DFT results

rhombohedral AlN2Y [R-3m, rhombohedral] by GGA-PBEsol => electron band mass 0.31 m0
WMoTe4, sheet, +1.5% uniaxial strain along a shortest lattice vector by GLLB-SC => electron band mass 0.39 m0
monoclinic O8Si3Sn [C2, monoclinic] by optB88-vdW => electron band mass 0.70 m0
spinel CdS4Y2 by SCAN => electron band mass 0.26 m0
hexagonal B2NP [P-6m2, hexagonal] by LDA => electron band mass 0.28 m0
tetragonal CsF4LiZn [P4/mmm, tetragonal], P = 2 GPa by r²SCAN => electron band mass 0.55 m0
TiC3O8 [C2/m] by LAK (remark: doubtful) => electron band mass 0.85 m0
cubic ClCsO4, -0.5% axial strain in the [110] direction by r²SCAN => electron band mass 0.56 m0
ScNbO4 [P21] by GGA-PBE (remark: doubtful) => electron band mass 2.91 m0
Ge7Si9 [Pm], -1.2% biaxial strain in the (010) plane by GGA-PBEsol (remark: doubtful: the gap is so narrow that the bands may be inverted) => electron band mass 0.25 m0
YLuSi2O7 [C2/m] by WC => electron band mass 0.48 m0
orthorhombic PbO (plumbous oxide) [Cmc2_1, orthorhombic], lattice fixed to that of SnO by rev-vdW-DF2 => electron band mass 0.28 m0
hexagonal GaInSSe [P-6m2, hexagonal] by PBE+D3(BJ) => electron band mass 0.13 m0
Sr3ZrSn2O9 [Cmmm], -2% biaxial strain in the (010) plane by SCAN => electron band mass 0.34 m0
hexagonal Be2ClN2Y [P-6m2, hexagonal], (0001) biaxial strain, ε = -1.6% by LDA => electron band mass 0.97 m0
Mo2S5Se3W2, two-dimensional structure, uniaxial ΔL/L0 = +2.4% along the in-plane direction orthogonal to a shortest lattice vector by optB88-vdW => electron band mass 0.43 m0